Calculated properties

[PET-MAD-S 1.6 (machine-learned potential)] Au₂AgCuIn (R3m, no. 160), (112̄0) surface plane, d_slab = 7.4 Å: surface energy σ = 0.76 J/m2
[PBEsol] Zr₃N₂ (R3̄c, no. 167), (0001) surface plane, d_slab = 10.4 Å: surface energy σ = 2.67 J/m2
[SCAN+rVV10] ScZrBi (P4/nmm, no. 129), (001) surface plane, d_slab = 7.9 Å (remark: doubtful: it includes the strain energy of another functional's geometry): surface energy σ = 0.90 J/m2
[AM05] NbTe4 (P4/mcc), (100) surface, 13.0 Å film: surface energy σ = 0.13 J/m2